We ran r2SCAN on KCdPO4 (Cmcm) and found that its electron effective mass along the b axis is 0.39 m₀, its electron effective mass along c is 0.44 m₀ and its electron effective mass along the a axis is 0.47 m₀.
We ran r2SCAN on HoPdAl (Pnma) and found that its nearest-neighbour bond length d(Pd–Al) is 2.58 Å and its nearest-neighbour bond length d(Ho–Pd) is 2.82 Å.
When Cu5Zn3 (P4/mmm) is calculated with r2SCAN, the unscreened intraband plasma energy is 9.00 eV, the lowest unscreened intraband plasma energy over electric-field directions is 8.29 eV, the lowest volume plasmon energy E_p is 13.36 eV, the localized surface plasmon resonance quality factor −ε_1/ε_2 at 633 nm is 10, the solar absorptivity of the opaque material is 14 % and the visible light transmittance of a 10 nm film is 60 %.
When NbCoRh2 (P4/mmm) is calculated with r2SCAN, the Drude plasma frequency is 3.93 eV, the v_F,rms is 4.70 ×10⁵ m/s, the ρλ is 16.9 ×10⁻¹⁶ Ω m², the minimum plasma frequency is 3.72 eV, the highest plasma frequency ω_p in any direction is 4.30 eV and the product of resistivity and electron mean free path along the most favourable axis is 13.3 ×10⁻¹⁶ Ω m².
When Mg8In3 (C2/m) is calculated with r2SCAN, the ΔH_f is -0.10 eV per atom.
When Lu3U2O10 (C2/m) is calculated with r2SCAN+U, the electron effective mass m* is 2.60 m₀.
We ran r2SCAN on Zr3Fe5Co3Al (R3m) and found that its mean atoms-in-molecules (AIM) charge on Zr is 1.39 e, its mean atoms-in-molecules (AIM) charge on Fe is -0.54 e, its mean atoms-in-molecules (AIM) charge on Co is -0.72 e and its mean atoms-in-molecules (AIM) charge on Al is 0.67 e.
When TiNi2Cu2 (Immm) is calculated with r2SCAN, the Im ε_inter at ħω = 0.5 eV is 55, the Im ε_inter at ħω = 0.75 eV is 39, the Im ε_inter at ħω = 1 eV is 32, the Im ε_inter at ħω = 1.25 eV is 25, the Im ε_inter at ħω = 1.5 eV is 25 and the Im ε_inter at ħω = 2 eV is 25.
We ran r2SCAN+U on CuIn2PuO8 (P-1) and found that its n(Pu 6d) per atom summed over filled states is 1.6, its occupied Pu 6d band centre relative to the VBM is -4.12 eV, its n(Pu 5f) per atom summed over filled states is 4.8, its occupied Pu 5f band centre relative to the VBM is -2.28 eV, its n(O 2p) per atom summed over filled states is 4.6 and its occupied O 2p band centre relative to the VBM is -2.63 eV.
We ran r2SCAN on LaMgGa (P-62m) and found that its DOS(E_F) is 0.15 per eV per atom.
When BaCdPH (R-3m) is calculated with r2SCAN, the m_n* parallel to the (001) plane is 0.39 m₀ and the electron effective mass along c is 0.41 m₀.
We ran r2SCAN on NaLi2InCl6 (R3) and found that its main component V_zz of the EFG tensor at Na is 0.143 ×10²¹ V/m², its EFG asymmetry (Na) is 0.00, its absolute value of eQV_zz/h at the sodium nucleus is 0.358 MHz, its frequency of the uppermost Na NQR line is 0.179 MHz, its main component V_zz of the EFG tensor at In is 0.092 ×10²¹ V/m² and its EFG asymmetry (In) is 0.00.
We ran r2SCAN on Rb5PuO6 (C2/m) and found that its C44 is 9.1 GPa, its C55 is 24.3 GPa, its C66 is 17.3 GPa, its C15 is 8.8 GPa, its C25 is -2.4 GPa and its C35 is 2.9 GPa.
We ran r2SCAN on Ag2Au4Zn9 (P-3m1) and found that its lightness (L*) is 88, its CIELAB red-green coordinate a* is 2, its CIELAB b* (+ yellow, − blue) is 0.00 and its metric chroma C*_ab is 2.
We ran r2SCAN on Tb2BiO2 (I4/mmm) and found that its n(Tb 5d) per atom summed over filled states is 1.4, its barycentre of the filled part of the Tb 5d band referenced to the Fermi energy is -4.54 eV, its n(Bi 6s) per atom summed over filled states is 1.8, its barycentre of the filled part of the Bi 6s band referenced to the Fermi energy is -10.64 eV, its n(Bi 6p) per atom summed over filled states is 3.7 and its barycentre of the filled part of the Bi 6p band referenced to the Fermi energy is -2.00 eV.
When Ti2GeH (I4/mcm) is calculated with r2SCAN, the ratio of absorption cross-section to particle volume for a small sphere suspended in water at wavelengths of 400 to 700 nm is 14 μm²/μm³ and the ratio of absorption cross-section to particle volume for a small sphere suspended in water at wavelengths of 700 to 1350 nm is 5.3 μm²/μm³.